triclinic Mg4TiN4 [P-1, no. 2], (10-1) surface; HSE06, as a correction to r2SCAN; IP_HSE06: 4.77 eV; HSE06 electron affinity: 1.99 eV